Simulation summary

Calculations on the band of the Si-H stretch of SiH3 bonded to Si (the lower in wavenumber of 2 such; 2 modes per cell) at the reacting site after the step SiH3CH3(g) → SiH3* + CH3* (at two bonded surface atoms (bare Si and bare Si)) on Si(110) slab with H atoms on the remaining surface sites (1.3 nm² surface cell) with DFT-PBEsol (remark: the product may have lower forms) yield a mean bond distance of the stretching bonds of 1.502 Å.
With r²SCAN+rVV10, we obtain for Ga-doped monoclinic ZrO₂ (P21/c) with Ga on 6.25% of cation sites and charge-compensating vacancies on 1.56% of O sites (lattice-matched to the polar phase's (001) plane under +2% biaxial strain, own minimum-energy orientation, cation disorder from a single Zr₃₀Ga₂O₆₃ SQS) (remark: not checked against measurements) a computed E_gap (counting any defect levels) of 4.17 eV.
Calculations on the H interstitial complexed with substitutional Sr on the Zr site (Hᵢ–Sr_Zr) in monoclinic zirconia (space group P2₁/c, #14) (lowest formation energy configuration for each q) with DFT-HSE06 (remark: not checked against measurements) yield a charge-state -1 relaxation volume, Fermi level pinned to the valence band edge of 16.2 Å^3, a relaxation volume at charge -1, Fermi level at the bottom of the conduction band of 16.8 Å^3, a dE_f/dε_∥ ((001) biaxial strain, tension positive, charge state -1, EF = E_VBM) of -310 meV/% and a formation energy change per unit tensile strain under [100] uniaxial stress, q = -1, EF at the valence band maximum of -153 meV/%.
Calculations on Wᵢ migration in RhSi (rhodium silicide) (space group Pnma, #62) (lattice constants ordered as b < a < c) with DFT-r2SCAN yield a net Bader charge of the W atom in the transition state of 0.44 e, a m_W at the TS of 0 μ_B, a V_rel (saddle point) of 22.2 Å^3, a shortest W-Si interatomic distance at the saddle point of 2.36 Å and a shortest W-Rh interatomic distance at the saddle point of 2.46 Å.
With ωB97X-D3(BJ), we obtain for the transition state of the gas-phase protolysis Pt(CH3)2(CO)2 + CH3CH2OH → Pt(CH3CH2O)(CH3)(CO)2 + CH4 (singlet path) a breaking platinum–carbon bond distance of 2.43 Å, a bond order (Mayer) of the Pt–C bond undergoing cleavage of 0.41, a breaking hydrogen–oxygen bond distance of 1.27 Å, a bond order (Mayer) of the H–O bond undergoing cleavage of 0.37, a forming Pt–O bond length of 2.27 Å and a forming-bond Pt-O Mayer BO of 0.27.
With optB86b-vdW on r²SCAN geometries, we obtain for substitutional Rh on the Ir site (Rh_Ir) in IrSi (iridium monosilicide) (space group Pnma, #62) (chemical-potential range limited by precipitation of the pure elements or by vacancies forming spontaneously, without other compounds as competing phases) (remark: not checked against measurements) a defect formation energy of dissolved Rh, Ir-rich chemical potentials, bulk Rh reference of -0.32 eV and a defect formation energy of dissolved Rh, Si-rich chemical potentials, bulk Rh reference of -1.62 eV.
Calculations on interstitial Co in zinc-blende SiGe (space group F-43m) (an ordered alloy, charge 0, spin 3/2, about Td symmetry, nucleus: Ge with 4 Si at 2.40 to 2.43 Å and 1 Co at 2.80 Å, 2.8 Å from the atom with the most spin, mean of 6 alike) with DFT-HSE06 yield a Voronoi spin population of the atom of 0.000 electrons, a net s-electron spin within the atom's projector augmented-wave sphere of 0.005 electrons, a p contribution to the site's PAW-sphere spin magnetisation of -0.009 electrons and a Nd↑ − Nd↓ in the atom's PAW sphere of 0.004 electrons.
Calculations on gaseous Ga(SiH3)2 (name: bis(silyl)gallium) with G0W0@ωB97X-D3(BJ)//ωB97X-D3(BJ) (remark: not checked against measurements) yield an EB of occupied level 7 (numbered from the HOMO, degenerate levels grouped) of 17.7 eV, an EB of occupied level 8 (numbered from the HOMO, degenerate levels grouped) of 18.0 eV and an EB of occupied level 9 (numbered from the HOMO, degenerate levels grouped) of 26.1 eV.
Calculations on Si–O bond scission in SiH₂(GeH₃)-OH, a molecular model of SiGe, via acidic hydrolysis with H₃O⁺ in water (associative pathway, 3 additional explicit waters, etchant concentration 1 mol/L) with PBE0-D3(BJ)/SMD//B3LYP-D4 (remark: this method missed its lab check; in ωB97M-V/SMD it lies below a neighboring minimum, so is no barrier from that side; probably too high, as the hydronium must stay beside the bond) yield a ΔG_TS1 referenced to the separate reactants (Si–O bond making and H transfer, T = 25 °C) of 41.9 kJ/mol and a ΔG‡ of the second TS (Si–O scission with H transfer, 25 °C) measured from the separated reactants of 44.2 kJ/mol.
Calculations on a Ga atom (with a share of the trapped electrons; neighbours O at 1.91, 1.92, 2.04 and 2.08 Å; nearest metal Ga at 3.00 Å; 1.52 Å from the defect) at an O vacancy (charge 0; the missing O was bonded to 3 In and 1 Ga; nearest metals Ga at 1.5 Å, In at 2.0 Å, In at 2.4 Å, In at 2.5 Å and Ga at 3.5 Å) in amorphous In-Ga-O with In:Ga = 1:1 with LAK ΔSCF on r²SCAN geometries (remark: not checked against measurements; a learned potential made the glass) yield a Ga 2p core-level shift (CLS) from the mean Ga binding energy in the pristine film of -0.60 eV.
Calculations on the band of the O-H stretch of hydrogen-bonded OH bonded to Si (the lower in wavenumber of 2 such; one mode per cell) at the reacting site after the step Al-O-H* + Hf(NMe2)4 → Al-O-Hf(NMe2)3* + HNMe2 (earlier: AlMe3 monomer binds at O-H and loses Me as CH4, then H2O replaces the grafted group's Me with OH, releasing CH4 (twice)) on (101) surface of α-cristobalite SiO₂ with 4.9 Q³ silanols/nm² (1.6 nm² surface cell) with r²SCAN+rVV10 (remark: not checked against measurements; the product may have lower forms) yield an IR intensity per cell with the field normal to the surface of 1400 km/mol.
Calculations on a single interstitial Sc atom in a-La₂O₃ (q = +3, EF = Eg/2 above the VBM, average of the lowest-energy sites of all cells) with DD-PBE0 on r²SCAN geometries (remark: not checked against measurements; a learned potential made the glass; the glass settled further in some cells; this method may prefer other sites) yield an E_sol (ref. free Sc atom) of -10.67 eV.
Calculations on the band of the antisymmetric C-H stretch of CH3 bonded to O (2 modes per cell) at the reacting site before the step OMe* → H2C=O* + H* (earlier: OMe is adsorbed alone) on clean Mo(110) (1.1 nm² surface cell) with r²SCAN+rVV10 (remark: not checked against measurements) yield an IR intensity per cell with the field normal to the surface of 0.1 km/mol.
With HSE06 ΔSCF on r²SCAN geometries, we obtain for the nearest metal to an H on metal at an O vacancy holding one H (charge -1; with two electrons trapped on metals) in amorphous In-Ga-Zn oxide (In:Ga:Zn = 2:3:1) (remark: not checked against measurements; a learned potential made the glass; most sites may ionize in a larger cell; some sites aren't minima in HSE06; some sites include a lasting rearrangement of the glass; most sites are probably less stable than at charge +1) a 1-sigma scatter of the Ga 2p core-electron binding energy shift (ΔCEBE) across 21 sites where the atom concerned is gallium of 0.32 eV.
With TASK on r²SCAN+rVV10 geometries, we obtain for a shorted capacitor of polar (Pca21) ZrO2 (001) between Ti-ended TiN(111) electrodes (8 cation planes thick, rock-salt TiN strained to fit the film, abrupt single-domain model, polarization counted from cubic fluorite, with 1/2 N added for each outermost cation at its top interface, polarized away from the top interface) (remark: the same calculation in HSE06 missed its lab check; a band edge is near the Fermi level in r2SCAN+rVV10, so carriers may spill into the film; electrons in the film probably pin an interface's barrier) an electron barrier height for polarization directed away from the interface of 1.12 eV, a Schottky barrier for electrons ΦBn (P toward the contact) of 0.20 eV, a hole injection barrier at the electrode from which the polarization points away of 4.01 eV and a Schottky barrier for holes ΦBp (P toward the contact) of 4.94 eV.
Calculations on an O atom (bonded to 1 In and 3 Zn; 3.50 Å from the defect) at an O vacancy (charge 0; the missing O was bonded to 4 Zn; nearest metals Zn at 1.6 Å, Zn at 1.7 Å, Zn at 1.8 Å, Zn at 2.4 Å and Zn at 3.4 Å) in amorphous In-Zn-O with In:Zn = 1:2 with DFT-r2SCAN (remark: such values missed their lab check; a learned potential made the glass) yield an electric quadrupole coupling constant C_Q of the O-17 nucleus of 3.17 MHz and an EFG asymmetry parameter η of 0.56.
Calculations on dissociation of adsorbed NiCl₂ into NiCl* and Cl* on Ni-terminated δ-Ni₂Si(100) (lattice parameters b < a < c) bearing 13.4 Si atoms per nm² (supercell area of 1.05 nm²) with optB88-vdW//rev-vdW-DF2 (remark: this method puts whole depositions too far uphill; the surface itself rearranges; it may split as it lands) yield a ΔE of reaction with adsorbates at infinite separation of -0.60 eV.
With rev-vdW-DF2, we obtain for an ordered monolayer of the alkene C12H7F17 (C-H* + R-CH=CH2 → C-CH2CH2R*, R = 1H,1H,2H,2H-perfluorodecyl) on diamond(111):H at full coverage (one H per topmost C atom) (molecular coverage 3.65 nm⁻², 2 per periodic cell) (remark: this kind of calculation missed its lab check; such changes were mostly too negative) a coating-induced vacuum level shift without band bending of 1.19 eV.
Calculations on substitutional Sc on the B site (Sc_B) in zinc blende boron arsenide with DFT-HSE06 yield a max. stable charge state q of 1 e and a lower limit of the stable charge states of 0.00 e.
With r²SCAN on HSE06 geometries, we obtain for substitutional Mn on the Ga site complexed with substitutional In on the Ga site (Mn_Ga–In_Ga) in GaN (gallium nitride) (charge -1, spin 5/2, about Cs symmetry, nucleus: N with 2 Ga at 1.88 to 1.89 Å, 1 Mn at 2.06 Å and 1 In at 2.08 Å, 2.06 Å from the atom with the most spin) (remark: in a test radical the isotropic part was over 25% off the all-electron value) a ¹⁴N isotropic hyperfine coupling constant of 2.69 MHz and a ¹⁴N anisotropic hyperfine constant b (A∥ = a + 2b) of 0.36 MHz.
With DFT-r2SCAN, we obtain for an O atom (bonded to 1 In and 2 Ga; to 2 In and 2 Ga without the defect; 2.48 Å from the defect) at interstitial H (charge -1; as a hydroxyl; nearest metals Ga at 2.4 Å, In at 2.4 Å, Ga at 2.5 Å, Zn at 2.6 Å and Ga at 2.7 Å) in amorphous In-Ga-Zn-O (In:Ga:Zn = 1:4:1) (remark: such values missed their lab check; a learned potential made the glass; metals trap two of the electrons, and in HSE06 such forms are almost never as stable as charge +1) an electric quadrupole coupling constant C_Q of the O-17 nucleus of 4.91 MHz and an EFG asymmetry parameter η of 0.18.
Calculations on a single C atom inserted into amorphous Al₆₀Ti₄₀ (in one cell, at the highest saddle of the easiest endless path, with nearby atoms Al 1.94, Ti 2.01, Ti 2.01, Ti 2.07, Al 2.13 Å away, without zero-point energy) with DFT-r2SCAN (remark: not checked against measurements; for H in metallic glasses such barriers are mostly above the measured ones; a learned potential made the glass) yield an activation energy for permeation per atom, referenced to carbon in diamond of 0.84 eV and a diffusion activation energy of 2.06 eV.
Calculations on SiF₄ adsorbed on single-layer WS₂ without a substrate (molecular adsorption, coverage 0.72 nm⁻²) with r²SCAN+rVV10 yield a shortest nonbonded Si···S distance between adsorbate Si and surface S of 3.46 Å and a largest change in Si-F bond length on adsorption of 0.002 Å.
Calculations on AlN in the flat-layer P6_3/mmc-type hexagonal structure (planarity imposed), with Be on 12.5% and Zr on 12.5% of cation sites (fully relaxed Al₃₆Be₆Zr₆N₄₈ supercell, one special quasi-random structure) with DFT-PBEsol (remark: the same calculation in HSE06 missed its lab check) yield a computed E_gap (counting any defect levels) of 1.16 eV.